monoclinic HfO2 (P21/c), vacancy of Hf, charge +1, spin 1/2, about C1 symmetry, nucleus: O with 3 Hf at 2.04 to 2.10 Å, 2.82 Å from the atom with the most spin; DD-PBE0 on HSE06 geometries (remark: a lower, rearranged state exists; the state is in doubt); ¹⁷O isotropic hyperfine coupling constant -4.27 MHz; ¹⁷O dipolar hyperfine coupling T (A∥ = a_iso + 2T) -2.48 MHz; atomic spin population (Voronoi partitioning) 0.012 electrons
α-quartz silicon(IV) oxide (P3₂21, no. 154), substitutional Al impurity at the Si site adjacent to an O-site vacancy, charge 0, spin 1/2, about C1 symmetry, nucleus: O with 2 Si at 1.60 to 1.62 Å, 1.6 Å from the atom with the most spin, the higher in isotropic coupling's size of 2 such; DD-PBE0 on HSE06 geometries (remark: this charge is never the stable one); ¹⁷O isotropic hyperfine coupling constant -75.3 MHz; ¹⁷O dipolar hyperfine coupling T (A∥ = a_iso + 2T) -8.38 MHz; e²qQ/h for ¹⁷O -5.62 MHz; atomic spin population (Voronoi partitioning) 0.056 electrons